Task: estimate the r²SCAN result for PdRh3Ni in Cm.
Answer: mean interatomic distance between rhodium and its 12 nearest neighbouring atoms 2.666 Å and mean interatomic distance between palladium and its 12 nearest neighbouring atoms 2.674 Å

Task: estimate the PBEsol result for Ru4Co4NiRh3 in Fmm2.
Answer: mean interatomic distance between rhodium and its 12 nearest neighbouring atoms 2.616 Å